Simulation summary

| Formula | Symmetry | System | Functional | Remark | Result |
|---|---|---|---|---|---|
| cubic ordered Sn₀.₃₇₅Si₀.₆₂₅ | P4̄3m, no. 215 | -2.4% strain applied along the [111] axis | GGA-PBEsol | - | lowest optical phonon frequency at Γ (imaginary shown as negative) 61.78 1/cm |
| tetragonal zirconium oxide sulfide | - | - | GGA-PBEsol | - | lowest optical phonon frequency at Γ (imaginary shown as negative) 169.3 1/cm |
| tetragonal Cs₂SrV₄O₁₂ | P4/mmm, no. 123 | under 6 GPa | GGA-PBEsol | - | lowest optical phonon frequency at Γ (imaginary shown as negative) -72.58 1/cm; average ε_∞ 3.536; long-wavelength index of refraction (isotropic average) 1.881; double refraction (n_e − n_o) -0.016 |
| hexagonal lanthanum sesquioxide | P3̄m1, no. 164 | - | CHGNet 0.3.0 (machine-learned potential) | - | lowest optical phonon frequency at Γ (imaginary shown as negative) 65.98 1/cm |
| titanium disulphide (TiS₂) | - | two-dimensional (2D) nanosheet | RPBE | doubtful | lowest optical phonon frequency at Γ (imaginary shown as negative) 85.20 1/cm |
| wurtzite copper monoiodide | P6₃mc, no. 186 | - | AM05 | - | lowest optical phonon frequency at Γ (imaginary shown as negative) 36.64 1/cm |
| anatase-type ZrO2 | I41/amd | - | DFT-LDA | - | lowest optical phonon frequency at Γ (imaginary shown as negative) 121.0 1/cm |
| monoclinic Mg₁₀TlPb | C2, no. 5 | - | PET-MAD-S 1.6 (machine-learned potential) | - | lowest optical phonon frequency at Γ (imaginary shown as negative) 44.63 1/cm |
| hexagonal manganous sulfide (MnS) | P6₃/mmc, no. 194 | - | CHGNet 0.3.0 (machine-learned potential) | not the ground state | lowest optical phonon frequency at Γ (imaginary shown as negative) -74.24 1/cm |
| orthorhombic Mo₃NbC₃Si | Immm, no. 71 | - | PET-OMAD-S (machine-learned potential) | - | lowest optical phonon frequency at Γ (imaginary shown as negative) -146.2 1/cm |
| Pb2AlNbO6 | P4/mmm | - | MACE-MPA-0 (machine-learned potential) | - | lowest optical phonon frequency at Γ (imaginary shown as negative) -99.82 1/cm |
| rutile SnO2 | P42/mnm | +1.5% uniaxial strain along [001] | MACE-MPA-0 (machine-learned potential) | - | lowest optical phonon frequency at Γ (imaginary shown as negative) 114.6 1/cm |